Compound; Space group; System; Theory; Remark; Result
ordered Sc0.125Al0.875N; Cm, no. 8; niobium atom occupying a scandium lattice site (Nb_Sc), ordered compound, μi set to the pure elements; r2SCAN with HSE06 band edges; not checked against measurements; "formation energy for EF in the middle of the band gap 2.21 eV; most stable charge state with the Fermi level at midgap 2 e"
Si2CN4; Aea2, no. 41; calcium atom occupying a silicon lattice site (Ca_Si), chemical potentials referenced to the elemental phases; rev-vdW-DF2 with HSE06 band edges; "not converged with the cell's size; not checked against measurements"; "formation energy for EF in the middle of the band gap 1.50 eV; most stable charge state with the Fermi level at midgap -2 e"
WO3; P2_1/c, no. 14; palladium atom occupying a tungsten lattice site (Pd_W), chemical potentials referenced to the elemental phases; rev-vdW-DF2 with HSE06 band edges; not checked against measurements; "formation energy for EF in the middle of the band gap 10.04 eV; most stable charge state with the Fermi level at midgap -2 e"
tetragonal BaTiO3; P4mm, no. 99; gold atom occupying a barium lattice site (Au_Ba), chemical potentials referenced to the elemental phases; rev-vdW-DF2 with HSE06 band edges; "the perfect host is probably unstable at 0 K; not checked against measurements"; "formation energy for EF in the middle of the band gap 8.29 eV; most stable charge state with the Fermi level at midgap -1 e"
BiSbTe3; P2/m, no. 10; calcium atom occupying an antimony lattice site (Ca_Sb), ordered compound, μi set to the pure elements; HSE06 hybrid DFT; "an unsure finite-size correction; not checked against measurements"; "formation energy for EF in the middle of the band gap -3.19 eV; most stable charge state with the Fermi level at midgap -1 e; formation energy at the VBM for charge state -1 -2.87 eV"
ordered ZnSe0.25S0.75; P-43m, no. 215; rhodium atom occupying a zinc lattice site (Rh_Zn), ordered compound, μi set to the pure elements; rev-vdW-DF2 with HSE06 band edges; not checked against measurements; "formation energy for EF in the middle of the band gap 2.85 eV; most stable charge state with the Fermi level at midgap 0.00 e"
zinc-blende GaP; F-43m, no. 216; erbium atom occupying a gallium lattice site (Er_Ga), chemical potentials referenced to the elemental phases; rev-vdW-DF2 with HSE06 band edges; "the guest's 4f shell is frozen; not checked against measurements"; "formation energy for EF in the middle of the band gap 0.04 eV; most stable charge state with the Fermi level at midgap 0.00 e"
cubic CdS; F-43m, no. 216; bromine atom occupying a sulfur lattice site (Br_S), chemical potentials referenced to the elemental phases; rev-vdW-DF2 with HSE06 band edges; not checked against measurements; "formation energy for EF in the middle of the band gap -0.32 eV; most stable charge state with the Fermi level at midgap 1 e"
Al2SbAs; P-4m2; Sc on Al's site, an ordered alloy, with the pure elements as reservoirs; rev-vdW-DF2 with HSE06 band edges; not checked against measurements; "formation energy for EF in the middle of the band gap -0.24 eV; most stable charge state with the Fermi level at midgap 0.00 e"
InAl3As4; P-43m; interstitial Fe, an ordered alloy, with the pure elements as reservoirs; HSE06 hybrid DFT; "a lower state may be missing; a hybrid suits this metal reservoir poorly; not checked against measurements"; "formation energy for EF in the middle of the band gap 1.77 eV; most stable charge state with the Fermi level at midgap 1 e; formation energy at the VBM for charge state +2 0.01 eV; formation energy at the VBM for charge state +1 0.69 eV; formation energy at the VBM for charge state 0 2.49 eV"
anatase (TiO2); -; indium atom occupying a titanium lattice site (In_Ti), chemical potentials referenced to the elemental phases; HSE06 hybrid DFT; "a hybrid suits this metal reservoir poorly; not checked against measurements"; "formation energy for EF in the middle of the band gap 6.61 eV; most stable charge state with the Fermi level at midgap -1 e; formation energy at the VBM for charge state +2 5.38 eV; formation energy at the VBM for charge state +1 6.34 eV; formation energy at the VBM for charge state -1 8.45 eV"
ordered Mg0.5Zn0.5Se; P-4m2, no. 115; iron atom occupying a zinc lattice site (Fe_Zn), ordered compound, μi set to the pure elements; r2SCAN+rVV10 with HSE06 band edges; not checked against measurements; "formation energy for EF in the middle of the band gap 1.21 eV; most stable charge state with the Fermi level at midgap 0.00 e"
rhombohedral MoS2; -; beryllium atom occupying a molybdenum lattice site (Be_Mo), chemical potentials referenced to the elemental phases; rev-vdW-DF2 with HSE06 band edges; "a lower state may be missing; not checked against measurements"; "formation energy for EF in the middle of the band gap 4.31 eV; most stable charge state with the Fermi level at midgap -1 e"
ordered AlSb0.75As0.25; P-43m, no. 215; titanium atom occupying an aluminum lattice site (Ti_Al), ordered compound, μi set to the pure elements; r2SCAN+rVV10 with HSE06 band edges; not checked against measurements; "formation energy for EF in the middle of the band gap 0.84 eV; most stable charge state with the Fermi level at midgap 0.00 e"
ordered Ga0.25Al0.75P; P-43m, no. 215; zinc atom occupying an aluminum lattice site (Zn_Al), ordered compound, μi set to the pure elements; rev-vdW-DF2 with HSE06 band edges; not checked against measurements; "formation energy for EF in the middle of the band gap 1.10 eV; most stable charge state with the Fermi level at midgap -1 e"
rutile GeO2; P4_2/mnm, no. 136; lanthanum atom occupying a germanium lattice site (La_Ge), chemical potentials referenced to the elemental phases; r2SCAN with HSE06 band edges; "not converged with the cell's size; not checked against measurements"; "formation energy for EF in the middle of the band gap 0.97 eV; most stable charge state with the Fermi level at midgap -1 e"
MgZn7Se8; F-43m; B on Se's site, an ordered alloy, on the 16e site with 4 Zn neighbours at a mean 2.47 Å, with the pure elements as reservoirs; rev-vdW-DF2 with HSE06 band edges; not checked against measurements; "formation energy for EF in the middle of the band gap 5.44 eV; most stable charge state with the Fermi level at midgap -1 e"
Al7BN8; Cm, no. 8; interstitial manganese atom (Mn_i), ordered compound, μi set to the pure elements; rev-vdW-DF2 with HSE06 band edges; "a lower state may be missing; not checked against measurements"; "formation energy for EF in the middle of the band gap 3.03 eV; most stable charge state with the Fermi level at midgap 1 e"
orthorhombic SrBi2Ta2O9; Cmc2_1, no. 36; cadmium atom occupying a strontium lattice site (Cd_Sr), chemical potentials referenced to the elemental phases; HSE06 hybrid DFT; not checked against measurements; "formation energy for EF in the middle of the band gap 4.96 eV; most stable charge state with the Fermi level at midgap 0.00 e; formation energy at the VBM for charge state 0 4.96 eV"
ordered Mg0.75Cd0.25Te; P-43m, no. 215; gadolinium atom occupying a cadmium lattice site (Gd_Cd), ordered compound, μi set to the pure elements; rev-vdW-DF2 with HSE06 band edges; "the guest's 4f shell is frozen; not checked against measurements"; "formation energy for EF in the middle of the band gap -1.28 eV; most stable charge state with the Fermi level at midgap 1 e"
zinc-blende InSb; F-43m, no. 216; gadolinium atom occupying an indium lattice site (Gd_In), chemical potentials referenced to the elemental phases; rev-vdW-DF2 with HSE06 band edges; "an unsure finite-size correction; the guest's 4f shell is frozen; not checked against measurements"; "formation energy for EF in the middle of the band gap -0.36 eV; most stable charge state with the Fermi level at midgap 0.00 e"
ordered Hf0.5Zr0.5O2; P2_1, no. 4; interstitial silver atom (Ag_i), ordered compound, μi set to the pure elements; rev-vdW-DF2 with HSE06 band edges; "a lower state may be missing; not checked against measurements"; "formation energy for EF in the middle of the band gap 5.67 eV; most stable charge state with the Fermi level at midgap 1 e"
zinc-blende GaSb; -; potassium atom occupying a gallium lattice site (K_Ga), chemical potentials referenced to the elemental phases; r2SCAN+rVV10 with HSE06 band edges; "an unsure finite-size correction; not converged with the cell's size; not checked against measurements"; "formation energy for EF in the middle of the band gap 2.21 eV; most stable charge state with the Fermi level at midgap -1 e"
2H-MoTe2; P63/mmc; Sr on Mo's site, with the pure elements as reservoirs; r2SCAN+rVV10 with HSE06 band edges; not checked against measurements; "formation energy for EF in the middle of the band gap 1.62 eV; most stable charge state with the Fermi level at midgap -1 e"
cubic Dy2O3; -; aluminum atom occupying a dysprosium lattice site (Al_Dy), Wyckoff 8a site with 6 O neighbours, mean distance 2.28 Å, chemical potentials set to the elemental phases; r2SCAN with HSE06 band edges; "the guest's 4f shell is frozen; not checked against measurements"; formation energy for EF in the middle of the band gap 3.03 eV
luzonite Ga0.75Al0.25As; P-43m, no. 215; tin atom occupying an aluminum lattice site (Sn_Al), ordered compound, μi set to the pure elements; r2SCAN with HSE06 band edges; not checked against measurements; "formation energy for EF in the middle of the band gap 1.37 eV; most stable charge state with the Fermi level at midgap 1 e"
MgZn3Se4; P-43m; Mo on Zn's site, an ordered alloy, with the pure elements as reservoirs; rev-vdW-DF2 with HSE06 band edges; not checked against measurements; "formation energy for EF in the middle of the band gap 3.39 eV; most stable charge state with the Fermi level at midgap 1 e"
ordered PbZr0.5Ti0.5O3; R3m, no. 160; interstitial nickel atom (Ni_i), chemical potentials referenced to the elemental phases; HSE06 hybrid DFT; "a lower state may be missing; a hybrid suits this metal reservoir poorly; not checked against measurements"; formation energy for EF in the middle of the band gap 0.46 eV
zircon (ZrSiO4); -; boron atom occupying a zirconium lattice site (B_Zr), chemical potentials referenced to the elemental phases; HSE06 hybrid DFT; "a hybrid suits this metal reservoir poorly; not checked against measurements"; "formation energy for EF in the middle of the band gap 8.20 eV; most stable charge state with the Fermi level at midgap -1 e; formation energy at the VBM for charge state +3 7.32 eV; formation energy at the VBM for charge state +2 7.92 eV; formation energy at the VBM for charge state +1 8.79 eV; formation energy at the VBM for charge state -1 11.43 eV"
BN; F-43m; Au on B's site, with the pure elements as reservoirs; HSE06 hybrid DFT; not checked against measurements; "formation energy for EF in the middle of the band gap 14.71 eV; most stable charge state with the Fermi level at midgap -1 e; formation energy at the VBM for charge state +1 13.32 eV; formation energy at the VBM for charge state 0 14.93 eV; formation energy at the VBM for charge state -1 17.60 eV"
ordered In0.5Al0.5P; P-4m2, no. 115; erbium atom occupying an aluminum lattice site (Er_Al), chemical potentials referenced to the elemental phases; rev-vdW-DF2 with HSE06 band edges; "the guest's 4f shell is frozen; not checked against measurements"; "formation energy for EF in the middle of the band gap -0.13 eV; most stable charge state with the Fermi level at midgap 0.00 e"
ordered Ga0.5Al0.5Sb; P-4m2, no. 115; interstitial nitrogen atom (N_i), ordered compound, μi set to the pure elements; rev-vdW-DF2 with HSE06 band edges; "a lower state may be missing; not checked against measurements"; "formation energy for EF in the middle of the band gap 1.20 eV; most stable charge state with the Fermi level at midgap 0.00 e"